| crystal | space group | functional | result |
|---|---|---|---|
| FeZr₂S₄ | #8 | DFT (r2SCAN) | energy above the convex hull 25 meV/atom; cohesion energy 5.49 eV/atom; density 4.36 g cm⁻³ |
| Sc₆Ge₂PTe₃ | #12 | DFT (r2SCAN) | partial DOS of Sc 3d states at E_F per eV and Sc atom 0.41; partial DOS of Ge 4s states at E_F per eV and Ge atom 0.002; partial DOS of Ge 4p states at E_F per eV and Ge atom 0.060; partial DOS of P 3p states at E_F per eV and P atom 0.029; partial DOS of Te 5s states at E_F per eV and Te atom 0.001; partial DOS of Te 5p states at E_F per eV and Te atom 0.046 |
| Mg9Cu2Al3Si7 | P-6 | DFT (r2SCAN) | principal EFG component V_zz at the Al site -0.72 ×10²¹ V/m²; aluminum electric field gradient (EFG) asymmetry parameter 0.39; absolute value of eQV_zz/h at the aluminum nucleus 2.55 MHz; position of the highest-frequency peak in the aluminum NQR spectrum 0.745 MHz |
| Sc₅Cu₄Ga | #123 | DFT (r2SCAN) | ε_2 at 0.5 eV excluding the intraband (Drude) term 73; ε_2 at 0.75 eV excluding the intraband (Drude) term 23; ε_2 at 1 eV excluding the intraband (Drude) term 15; ε_2 at 1.25 eV excluding the intraband (Drude) term 12; ε_2 at 1.5 eV excluding the intraband (Drude) term 12; ε_2 at 2 eV excluding the intraband (Drude) term 11 |